When the (100) surface of defect chalcopyrite Ga$_{2}$Se$_{4}$Zn is calculated with band alignment in G0W0 (on r2SCAN's bands) (remark: about 0.4 eV less on a face of like energy), the IP (G0W0) is 7.56 eV and the EA (G0W0, most stable surface) is 4.62 eV.

We ran the study of a defect (r2SCAN, along one configuration coordinate) on N on O's site in Li2TaNbO6 (R3) and found that its total Huang-Rhys (HR) factor of the defect centre is 19.4 and its room-temperature spectral width of the acceptor emission is 0.721 eV.

We ran r²SCAN on the (100) surface of Gd$_{2}$GeO$_{5}$ (P2$_{1}$/c, #14) and found that its surface energy σ is 0.6 J/m².

When ThCoSi2 (Cmcm) is calculated with r²SCAN, the incompressibility is 148 GPa.

When CaO$_{24}$P$_{6}$Zr$_{4}$ (R$\bar{3}$, #148) is calculated with HSE, the theoretical smallest direct band-gap energy E$_{g}$,dir is 6.34 eV and the theoretical E$_{gap}$ with SO coupling is 6.34 eV.

We ran r²SCAN on Al$_{4}$CaS$_{7}$ (Pmn2$_{1}$, #31) and found that its shear modulus is 18 GPa and its modulus of elasticity is 42 GPa.

We ran r2SCAN+rVV10 on CdTe$_{3}$Zn$_{2}$ (Imm2, #44) and found that its incompressibility is 49 GPa.

When Al$_{31}$O$_{48}$W (R3, #146) is calculated with HSE, the theoretical energy band gap is 3.7 eV.

We ran DD-RSH-CAM with spin-orbit coupling on Ba2La2Se5 (Cmce) and found that its theoretical energy by which the lowest direct gap exceeds the band gap with the DD-RSH-CAM functional is 0.03 eV.

When Ir$_{6}$O$_{19}$Sr$_{4}$ (I23, #197) is calculated with GGA-PBEsol, the cell volume per atom is 14 Å³/atom.

When Hf$_{2}$N$_{3}$Zr$_{2}$ (C2/m, #12) is calculated with r²SCAN, the cell volume per atom is 14 Å³/atom.

When Zr2Rh3Pd3 (Pmmm) (compare: mixture) is calculated with PBEsol against the same mixture relaxed again, the ΔE vs. competing-phase mixture (PBEsol) is 38 meV per atom.

We ran r²SCAN on Ca$_{8}$Mn$_{3}$N$_{8}$ (C2/m, #12) and found that its cell volume per atom is 16 Å³/atom.

When Ga$_{3}$Ti$_{2}$Zn (Cmmm, #65) is calculated with r²SCAN, the mass per unit volume is 6.75 g/cc, the energy relative to competing phases is -4 meV per atom, the energy of cohesion is 3.68 eV per atom and the density of states at the Fermi energy is 0.42 per eV per atom.

We ran RPBE on the (111) surface of fluorite-type NiSi$_{2}$ (remark: on (111), O next to Si, H to Ni) and found that its activation barrier E$_{a}$ for dissociating gaseous H$_{2}$O on the surface, calculated with the RPBE functional is 0.60 eV and its H$_{2}$O dissociation TS energy (RPBE) is 0.598 eV.

We ran HSE06+TS (on r2SCAN+rVV10's structures) on CrSe$_{3}$Si (R$\bar{3}$, #148) (scheme: MBD-FI, parts: layers) and found that its HSE06+TS exfoliation energy is 21.8 meV Å⁻².

We ran r2SCAN+rVV10 on the (031) surface of IrSr$_{3}$ (Pnma, #62) and found that its work function Φ is 2.8 eV.

We ran r²SCAN on Sr-celsian (Al$_{2}$O$_{8}$Si$_{2}$Sr) (C2/c, #15) and found that its net spin moment is 0.0 μB/atom.

When Mo$_{2}$S$_{3}$Se (P3m1, #156) is calculated with r2SCAN+D4, the shear modulus is 37 GPa and the modulus of elasticity is 90 GPa.

When NaSe$_{8}$Zr$_{4}$ (R$\bar{3}$m, #166) is calculated with r2SCAN+rVV10, the formation energy per atom is -1.6 eV per atom.

When KLaO$_{4}$Si (Pnma, #62) is calculated with an estimate of Ce³⁺'s light (r2SCAN+U ΔSCF and a learned potential's force constants, scaled to measurement), the estimated Ce³⁺ 5d→4f emission energy is 2.80 eV.

We ran r2SCAN+rVV10 on C$_{6}$H$_{6}$O$_{8}$N$_{4}$F$_{4}$ (P2$_{1}$/c, #14) and found that its theoretical energy band gap is 4.4 eV.

We ran r2SCAN, for its lowest face on NbSnTi$_{2}$ (Cmcm, #63) and found that its surface energy γ is 1.61 J/m² and its work function is 4.20 eV.

When Ba$_{4}$C$_{4}$F$_{2}$MgN$_{8}$ (P2$_{1}$/c, #14) is calculated with HSE, the theoretical smallest direct band-gap energy E$_{g}$,dir is 5.00 eV, the theoretical E$_{gap}$ with SO coupling is 5.00 eV, the mass per unit volume is 4.46 g/cc and the energy relative to competing phases is 6 meV per atom.